PET-OMat-S (machine-learned potential) run on Ag₅Ta (C2/m) (remark: without LO-TO splitting) finished: highest phonon wavenumber at q = 0 (without LO–TO splitting) = 164 cm⁻¹
r2SCAN meta-GGA run on Al₃MgEu (I-4m2) (remark: without LO-TO splitting) finished: highest phonon wavenumber at q = 0 (without LO–TO splitting) = 382 cm⁻¹
rVV10 run on C₂₃H₁₁F₅O₂S₂ (P-1), at 2 GPa (remark: without LO-TO splitting) finished: highest phonon wavenumber at q = 0 (without LO–TO splitting) = 3205 cm⁻¹
SevenNet-0 (machine-learned potential) run on Cu₃IrTa₄ (Pmmm) (remark: without LO-TO splitting) finished: highest phonon wavenumber at q = 0 (without LO–TO splitting) = 229 cm⁻¹
PET-MAD-S 1.6 (machine-learned potential) run on RhIrBa₂As₂F₂ (P-4m2) (remark: without LO-TO splitting) finished: highest phonon wavenumber at q = 0 (without LO–TO splitting) = 279 cm⁻¹
MACE-MPA-0 (machine-learned potential) run on Hf₉Mg₂CaC₃ (P-3m1) (remark: without LO-TO splitting) finished: highest phonon wavenumber at q = 0 (without LO–TO splitting) = 462 cm⁻¹
PET-OMAD-S (machine-learned potential) run on GeSc₂Te₄ (I-4m2) (remark: without LO-TO splitting) finished: highest phonon wavenumber at q = 0 (without LO–TO splitting) = 216 cm⁻¹
PET-OMat-S (machine-learned potential) run on In₂Au₂Pd (P-3m1) (remark: without LO-TO splitting) finished: highest phonon wavenumber at q = 0 (without LO–TO splitting) = 146 cm⁻¹
SevenNet-l3i5 (machine-learned potential) run on LuCu6N8 (Fm-3m) (remark: without LO-TO splitting) finished: highest phonon wavenumber at q = 0 (without LO–TO splitting) = 582 cm⁻¹
rVV10 run on Ge₈H₂₄N₆NiO₄ (P-1) (remark: without LO-TO splitting) finished: highest phonon wavenumber at q = 0 (without LO–TO splitting) = 3404 cm⁻¹
PET-OMat-S (machine-learned potential) run on Zn₂Ni₃Y₃N₂ (R-3m) (remark: without LO-TO splitting) finished: highest phonon wavenumber at q = 0 (without LO–TO splitting) = 557 cm⁻¹
HSE06 hybrid DFT run on V₄Ti₃Nb₂ (P-3m1) (remark: without LO-TO splitting) finished: highest phonon wavenumber at q = 0 (without LO–TO splitting) = 282 cm⁻¹
MACE-MPA-0 (machine-learned potential) run on CaCdOS (P63mc) (remark: without LO-TO splitting) finished: highest phonon wavenumber at q = 0 (without LO–TO splitting) = 531 cm⁻¹
SevenNet-l3i5 (machine-learned potential) run on V6WCr (P4/mmm) (remark: without LO-TO splitting) finished: highest phonon wavenumber at q = 0 (without LO–TO splitting) = 246 cm⁻¹
PET-OMAD-S (machine-learned potential) run on ZnCd₂MgTe₄ (Pmm2) (remark: without LO-TO splitting) finished: highest phonon wavenumber at q = 0 (without LO–TO splitting) = 249 cm⁻¹
PET-OMat-S (machine-learned potential) run on UIr3B2 (P6/mmm), +1.5% uniaxial strain along [0001] (remark: without LO-TO splitting) finished: highest phonon wavenumber at q = 0 (without LO–TO splitting) = 647 cm⁻¹
r2SCAN meta-GGA run on HfTi2C4 (Immm) (remark: without LO-TO splitting) finished: highest phonon wavenumber at q = 0 (without LO–TO splitting) = 784 cm⁻¹
PET-OMat-S (machine-learned potential) run on ScMnTiSi2 (C2/m) (remark: without LO-TO splitting) finished: highest phonon wavenumber at q = 0 (without LO–TO splitting) = 445 cm⁻¹
PET-OMat-S (machine-learned potential) run on Co₂TaMg (Fm-3m) (remark: without LO-TO splitting) finished: highest phonon wavenumber at q = 0 (without LO–TO splitting) = 336 cm⁻¹
vdW-DF3-opt1 run on InCuAgY (F-43m) (remark: without LO-TO splitting) finished: highest phonon wavenumber at q = 0 (without LO–TO splitting) = 174 cm⁻¹
MACE-MPA-0 (machine-learned potential) run on AlSn₂MgCa (I-4m2) (remark: without LO-TO splitting) finished: highest phonon wavenumber at q = 0 (without LO–TO splitting) = 216 cm⁻¹
r2SCAN meta-GGA run on GaMg₃N₃ (P6₃/mmc) (remark: without LO-TO splitting) finished: highest phonon wavenumber at q = 0 (without LO–TO splitting) = 870 cm⁻¹
DFT (PBEsol) run on TaSSe, sheet, +1% uniaxial strain along a shortest lattice vector (remark: without LO-TO splitting) finished: highest phonon wavenumber at q = 0 (without LO–TO splitting) = 362 cm⁻¹
DFT (PBEsol) run on Zn₄Ag₄Au (I4/mmm) (remark: without LO-TO splitting) finished: highest phonon wavenumber at q = 0 (without LO–TO splitting) = 165 cm⁻¹